First-principles data

## Fe2Rb3S4 (space group Pnma)
r2SCAN+rVV10 results
bulk modulus: 27 GPa